crystal	system	theory	result
reaction intermediate of ZrF4 + Al(CH3)3 → Zr(CH3)F3 + Al(CH3)2F (ligand exchange, gas phase)	total spin 0, having both the existing and the new bonds	ωB97X-D3(BJ)	Al–F separation for the bond created by the reaction 1.80 Å; MBO(Al–F) for the bond formed during the reaction 0.65
gas-phase formation of Al(SiCl3)F2 and HF from AlF3 and SiHCl3 by silylation	-	ωB97X-D3(BJ)	d(Al-F) for the reacting bond of reactant 1 1.64 Å; Mayer bond order (MBO) of the reactive Al–F bond in the first reactant 1.15; Al partial charge in the first reactant (Hirshfeld scheme) 0.86 e; R_H–Si (reacting bond in reactant 2) 1.47 Å; Mayer bond order of the reacting H-Si bond in the second reactant 0.94
gaseous AlFCl2⁻	doublet, anion of: dichlorofluoroaluminium	ωB97X-D3(BJ)	d(Al–F) 1.698 Å; central atom–ligand distance d(Al–Cl) 2.201 Å; angle between two Al–Cl bonds 107 °; ∠Cl–Al–F 108 °
intermediate complex on the reactant side of the transition state for the gas-phase insertion AlF3 + SiF2 → Al(SiF3)F2	2S+1 = 1	ωB97X-D3(BJ)	Al–F separation for the bond that undergoes scission in the reaction 1.66 Å; aluminum-fluorine bond order from Mayer analysis for the bond that the reaction breaks 1.08; Al–Si separation for the bond created by the reaction 2.60 Å; MBO(Al–Si) for the bond formed during the reaction 0.51; Si–F separation for the bond created by the reaction 3.22 Å; MBO(Si–F) for the bond formed during the reaction 0.00
reaction intermediate of WF6 + AlCl3 → WClF5 + AlCl2F (ligand exchange, gas phase)	total spin 0, having both the existing and the new bonds	ωB97X-D3(BJ)	Al–F separation for the bond created by the reaction 1.78 Å; MBO(Al–F) for the bond formed during the reaction 0.65
first-order saddle point on the gas-phase ligand-exchange pathway from TiF4 + AlH3 to TiHF3 + AlH2F	step 2 of 2 along the singlet reaction coordinate	ωB97X-D3(BJ)	Al–F separation for the bond created by the reaction 1.67 Å; MBO(Al–F) for the bond formed during the reaction 1.02
gaseous AlF3(PMe3)	-	PBE0-D3(BJ)	coordination bond length Al-F, central atom to ligand 1.662 Å; coordination bond length Al-P, central atom to ligand 2.419 Å; IAO partial charge of the central Al atom 1.48 e; Bader charge of the central Al atom 2.53 e
first-order saddle point on the gas-phase ligand-exchange pathway from MoF6 + AlH3 to MoHF5 + AlH2F	step 2 of 2 along the singlet reaction coordinate	ωB97X-D3(BJ)	Al–F separation for the bond created by the reaction 1.73 Å; MBO(Al–F) for the bond formed during the reaction 0.76
AlF3 + HCl → AlClF2 + HF TS (protolysis, gas phase)	S = 0 pathway	ωB97X-D3(BJ)	length of the breaking Al–F bond 1.78 Å; MBO of the breaking Al–F bond 0.72; length of the breaking H–Cl bond 1.50 Å; MBO of the breaking H–Cl bond 0.55; length of the forming Al–Cl bond 2.28 Å; Mayer bond order of the forming Al-Cl bond 0.69
gaseous AlF3(NHMe2)	-	PBE0-D3(BJ)	coordination bond length Al-F, central atom to ligand 1.660 Å; coordination bond length Al-N, central atom to ligand 1.980 Å; IAO partial charge of the central Al atom 1.62 e; Bader charge of the central Al atom 2.56 e